r2SCAN+rVV10 run on MoO10TiV2 (P4, no. 75), neutral F interstitial, pure-element reservoirs, 28-atom supercell (remark: doubtful: it includes the strain energy of another functional's geometry) finished: E_f = -0.68 eV